Simulation summary

formula & space group & functional & result & observed \\
\hline
rocksalt zirconium monocarbide & #225 & PET-OMat-S (machine-learned potential) & Hill shear modulus 155.7 GPa; E$_{Hill}$ 377.1 GPa; C$_{11}$ 448.6 GPa; C$_{12}$ 102.3 GPa; C$_{44}$ 145.0 GPa; Poisson's ratio (Hill) 0.211 & shear modulus = 162 GPa (298 K), Young's modulus = 400 GPa (B1), C11 = 472 GPa (cubic, single crystal, 298 K), C12 = 98.7 GPa (rock salt, single crystal), C44 = 159.3 GPa (single crystal, 298 K, carbon-deficient, ZrC0.89 to ZrC0.94), Poisson's ratio = 0.196 \\
CsCl-type LaMg & - & r2SCAN & bulk elastic modulus 35 GPa & - \\
tetragonal potassium metagallate (KGaO$_{2}$) & #123 & rev-vdW-DF2 & theoretical density 3.936 g/cm³; ⟨d$_{NN}$⟩ 2.138 Å; lattice parameter a 3.848 Å; unit cell dimension c 4.012 Å; ⟨d⟩ from the K site to its 4 NNs 2.780 Å & KGaO2 (Pbca): density = 3.78 g/cm³ \\
orthorhombic ZnMgSSe & #25 & PET-OMat-S (machine-learned potential) & V/N 23.4 Å3/atom & - \\